Computed values

Calculations on an orthorhombic (Pca2_1) Hf0.5Zr0.5O2(001) ferroelectric capacitor with Mo(110) electrodes at zero bias (8 cation planes thick, ordered alloy, bcc Mo strained to fit the film, abrupt single-domain model, polarization counted from cubic fluorite, with Mo in place of all the outermost cations and 1 O added for each outermost cation at its top interface, polarized away from the top interface, planes counted from the interface that the polarization points away from) with r2SCAN+rVV10 (remark: not checked against measurements; the film became distorted at an interface) yield a local cation–anion polar displacement normal to the interface at cation plane 7 of 0.22 Å.